## L21 TaCo2Al, Ir replacing Co, 1/16 substitution
HSE06 results
substitutional energy: -1.20 eV